Calculated properties

Compound & Space group & Method & Inverse range of the screening [Å⁻¹] \\
\hline
VO2F & P21/c & a fit to the RPA's screening (on r2SCAN's bands) & 1.25 \\
SbBO$_4$ & I4$_1$/amd & a fit to the RPA's screening (on r2SCAN's bands) & 1.52 \\
SrThAs2 & Fd-3m & a fit to the RPA's screening (on r2SCAN's bands) & 1.23 \\
Sc$_2$LuNdO$_6$ & P2$_1$/m & a fit to the RPA's screening (on r2SCAN's bands) & 1.45 \\
Sn$_2$TiHfO$_6$ & R3 & a fit to the RPA's screening (on r2SCAN's bands) & 1.25 \\
InAuMgS$_3$ & R3m & a fit to the RPA's screening (on r2SCAN's bands) & 1.24 \\
Be$_3$ZnSe$_4$ & P$\bar{4}$m2 & a fit to the RPA's screening (on r2SCAN's bands) & 1.26 \\
BeNaB$_3$O$_6$ & Pna2$_1$ & a fit to the RPA's screening (on r2SCAN's bands) & 1.39 \\
NaGe$_2$Br$_5$ & C2 & a fit to the RPA's screening (on r2SCAN's bands) & 1.12 \\
2H-SiC & P6$_3$mc & a fit to the RPA's screening (on r2SCAN's bands) & 1.43 \\
NH$_4$In$_4$Br$_5$ & P$\bar{4}$ & a fit to the RPA's screening (on r2SCAN's bands) & 1.15 \\
ThGe$_4$S$_6$ & P$\bar{1}$ & a fit to the RPA's screening (on r2SCAN's bands) & 1.21 \\